Na2PrAsSeS3 (P21), (001) surface; r2SCAN+rVV10; surface energy: 0.47 J/m2
Zr3B4Se (R-3m); DFT-r2SCAN; energy of formation: -1.07 eV/atom